When a neutral nitrogen-site vacancy (V_N) (site 2 of 5) in monoclinic Al5InN5P (Cm, no. 8) (cell size N_atoms = 36) is calculated with r²SCAN, the average outward relaxation of the first-neighbor shell around the defect is 0.053 Å and the maximum change in position of a host atom is 0.094 Å.
When the (100) face of tetragonal Ni8Hf (I4/mmm, no. 139) (7.6 Å slab) is calculated with HSE, the N(E) within ~0.2 eV of EF is 0.238 states/eV per atom, the spin polarization near EF is -32.78 % and the largest local spin magnetic moment μ_spin is 0.912 μB.
We ran r²SCAN+rVV10 on the (100) face of tetragonal MnAuCs2Br6 (I4/mmm, no. 139) (11.6 Å slab) and found that its largest local spin magnetic moment μ_spin is 3.974 μB.
We ran SevenNet-0 (machine-learned potential) on monoclinic ordered CoPTe0.25Se0.75 (Pc, no. 7) and found that its V/N is 15.3 Å^3/atom.
When palladium substituting for cobalt (Pd_Co) in cubic Co2Pu (Fd-3m, no. 227) (1 of 16 replaced) is calculated with DFT-LDA (remark: doubtful), the N(E) within ~0.4 eV of EF is 2.343 states/eV per atom, the spin polarization near EF is 70.78 %, the net spin magnetization integrated over the cell is 27.55 μB and the largest local spin magnetic moment μ_spin is 4.405 μB.
When a neutral Ge-on-Li antisite in Li2PbGeSe4 (I-42m) (32-atom cell) is calculated with r²SCAN, the calculated largest gap near EF is 1.435 eV and the calculated highest occupied to lowest unoccupied eigenvalue gap is 0.000 eV.
When trigonal CoRh (P3m1, no. 156) is calculated with PBEsol+SOC, the N(E) within ~0.4 eV of EF is 1.304 states/eV per atom, the largest local spin magnetic moment μ_spin is 1.873 μB and the highest atom-resolved orbital moment mL in absolute value is 0.100 μB.
We ran PET-MAD-S 1.6+D3(BJ) (machine-learned potential) on a 2D sheet of monoclinic ordered ZrSnS3.5Se0.5 (Pm, no. 6) (2L) and found that its cleavage energy Ecl is 0.34 J/m2.
We ran GGA-PBEsol on the (100) face of orthorhombic NiTaP (Pnma, no. 62) (9.1 Å slab) and found that its γ_surf is 2.75 J/m2.
We ran DFT-LDA on the (10-10) face of trigonal diindium sulfide (P31m, no. 157) (22.8 Å slab) (remark: doubtful) and found that its E_vac − EF is 3.85 eV.
We ran r²SCAN on a neutral Sb vacancy in Sc3Sb2S (P-3m1) (24-atom cell) and found that its average outward relaxation of the first-neighbor shell around the defect is 0.025 Å and its maximum change in position of a host atom is 0.044 Å.
When a neutral Ga interstitial in Ga3AlAs4 (P21) (64-atom cell, from the pure elements) is calculated with r²SCAN (remark: doubtful), the formation energy E_f is 2.53 eV.
When SrIrZnGa (R3m) is calculated with r²SCAN, the N(E) within ~0.4 eV of EF is 0.456 states/eV per atom.
We ran r²SCAN on tetragonal AgCu3Ti4Zr4 (I4mm, no. 107) and found that its heat of formation is -0.04 eV/atom.
We ran N12 on neutral antisite gold on the arsenic sublattice (Au_As) in rhombohedral AuK2Cs3As2 (R-3m, no. 166) (32-site supercell, all Δμ = 0 relative to the elemental phases) and found that its formation energy E_f is 1.70 eV.
When lithium substituting for palladium (Li_Pd) (site 3 of 4) in tetragonal Al2Pd9Ti (P4/mmm, no. 123) (1 of 36 replaced) is calculated with HISS, the N(E) within ~0.4 eV of EF is 0.300 states/eV per atom.